trigonal TaNb₂S₂Se₄ (P3m1)
functional: rVV10
lowest zone-center optical phonon frequency (negative if imaginary): 21.15 cm^-1